First-principles data

We ran PBEsol on a (111) slab of cuprite-type Ag$_{2}$O (d$_{slab}$ = 10.9 Å) and found that its electron affinity is 4.64 eV. When a (10-10) slab of 2H-SiC (space group #186) (H-capped slab of thickness 13.3 Å) is calculated with r2SCAN+D4 (remark: doubtful: it includes the strain energy of another functional's geometry), the surface energy relative to the bulk and H2 molecules is 0.160 J/m². We ran LDA on a free-standing 2D crystal of 1T-HfSe$_{2}$ (space group #164) (2L) and found that its ionization potential is 5.64 eV. As measured, WS2 (R3m) has a = 3.16, c = 18.45 Å (3R) and a density of 7.73 g/cm³ (3R). When 3R-WS$_{2}$ is calculated with PBE+D3(BJ), the lattice constant a is 3.156 Å, the lattice constant c is 18.10 Å, the density is 7.910 g/cm³, the mean distance to the nearest neighbour is 2.408 Å and the mean spacing of the layers is 6.034 Å. When AlB4N5 (space group R3m) is calculated with TPSS (remark: doubtful: it includes the strain energy of another functional's geometry), the formation energy is -1.01 eV/atom. When the (100) surface of MnSnGe (space group P4/nmm) (6.5 Å film) is calculated with PBE (remark: not the ground state), the magnetic moment is 0.86 μB/atom. We ran r2SCAN on a (11-20) slab of Li$_{4}$AuCuSb$_{2}$ (space group #160) (d$_{slab}$ = 11.3 Å) and found that its ionization potential is 3.59 eV. When Fe$_{3}$Ni$_{5}$B$_{4}$ (space group #6) is calculated with LDA, the density of states within about 0.4 eV of the Fermi level is 0.832 states/eV per atom, the spin polarisation near the Fermi level is -30.82 % and the largest spin moment on one atom is 1.812 μB. We ran PBE on a (11-20) slab of SnGe$_{4}$Si (space group #156) (H-capped slab of thickness 8.3 Å) and found that its ionization potential is 4.53 eV. When a free-standing 2D crystal of Hf$_{2}$ZrSe$_{6}$ (space group #12) (layer number N = 1) is calculated with rev-vdW-DF2 (remark: doubtful: it includes the strain energy of another functional's geometry), the formation energy is -1.31 eV/atom. When Al$_{4}$InGa$_{3}$N$_{8}$ (space group #81) is calculated with MACE-MPA-0 (machine-learned potential), the volume is 11.6 Å³/atom. When Nb on the W site (NbW) in WMo$_{2}$ (space group #164) (+1.2% biaxial strain in the (0001) plane (cubic {111}), 16.7% Nb substitution) is calculated with PBEsol, the lattice constant a is 4.493 Å, the lattice constant c is 2.700 Å, the mean distance from the doped site to its 8 nearest neighbours is 2.747 Å and the change in volume per atom is 0.272 %. We ran PBE on a (100) slab of Mo$_{2}$CoS$_{4}$ (space group #12) (d$_{slab}$ = 5.6 Å) and found that its surface energy is 2.37 J/m2. When a (11-20) slab of alpha-CTa$_{2}$ (space group #164) (d$_{slab}$ = 7.7 Å) is calculated with PBE, the density of states within about 0.2 eV of the Fermi level is 0.633 states/eV per atom. We ran LDA on a (100) slab of SrAg$_{2}$Sn$_{2}$ (space group #139) (d$_{slab}$ = 9.2 Å) and found that its work function is 4.17 eV. We ran LDA on Bi on the Te site (BiTe) (site 6 of 6) in MgCd$_{3}$Zn$_{2}$Te$_{6}$ (space group #156) (1-in-18 replacement) (remark: doubtful: the moment doesn't fit the electron count, so bands are partly filled on this k-mesh) and found that its net spin moment of the cell is 0.555 μB and its largest spin moment on one atom is 0.254 μB.